formula  space group  system  theory  γ_surf [J/m²]
orthorhombic Mg2HgTe3  Imm2  (1 0 0) facet  r2SCAN+rVV10  0.40
tetragonal Cu13Al3  P4/mmm  (1 1 4) facet  r2SCAN  1.50